1. gaseous CF3CO, name: trifluoroacetyl radical: r2SCAN-D4//ωB97X-D3(BJ) adiabatic ionisation potential (AIP) 8.73 eV
2. gaseous GeH3(SiMe3), name: (trimethylsilyl)germane: B2GP-PLYP-D3(BJ)//ωB97X-D3(BJ) (remark: not checked against measurements) adiabatic ionisation potential (AIP) 8.43 eV
3. gaseous FeBr2(CO)2, name: dibromodicarbonyliron: PBE0-D3(BJ)//ωB97X-D3(BJ) (remark: not checked against measurements; a ground state's spin is unsure) adiabatic ionisation potential (AIP) 8.79 eV
4. gaseous Ru(NMe2), name: (dimethylamido)ruthenium: B2GP-PLYP-D3(BJ)//ωB97X-D3(BJ) (remark: not checked against measurements; a ground state's spin is unsure) adiabatic ionisation potential (AIP) 6.78 eV